First-principles data

compound	symmetry	case	method	remark	result
CuAlSiSe4	I-4, #82	-	PBEsol	-	volume 22.0 Å3/atom
Sc3Ir2In	P4/mmm, #123	-	LAK	-	D(E) averaged from about 0.2 eV below to about 0.2 eV above EF 0.305 states/eV per atom
GaAl3Sb3As	R3m, #160	-	r²SCAN	-	ρ_calc 4.441 g/cm3; mean nearest-neighbour (NN) spacing 2.587 Å; lattice constant a 4.276 Å; cell length c 41.87 Å; ⟨dNN⟩ (Sb site, 4-fold coordination) 2.643 Å
PdCu2	C2/m	at 2 GPa	r²SCAN	without LO-TO splitting	highest phonon wavenumber at q = 0 (without LO–TO splitting) 250 cm^-1
Lu7InO12	Pm, #6	-	PBEsol	-	volume 11.8 Å3/atom
tin(IV) chloride	I-42m, #121	-	vdW-DF-cx	-	volume 30.6 Å3/atom
Hf2CAl	R3m	-	r²SCAN	-	volume 16.6 Å3/atom
CsSiS3	P-1	-1.5% uniaxial strain along [100]	PBEsol	-	wavenumber of the lowest-lying optical phonon at the Brillouin zone centre (negative if imaginary) 51.60 cm^-1; average ε∞ 4.779; long-wavelength refractive index n∞ averaged over polarisation directions 2.186